At the HSE level, Bi substituting for S in Ag2HgSnS2Te2 (C2) (1 in 8) (remark: doubtful: it includes the strain energy of another functional's geometry) shows a substitution energy of 1.55 eV. At the MACE-MPA-0 (machine-learned potential) level, Sb-site Hg (HgSb) in monoclinic InSbSn2Te5 (P21) (substituted fraction x = 1/4) (remark: doubtful: it includes the strain energy of another functional's geometry) shows a substitution energy of 0.38 eV.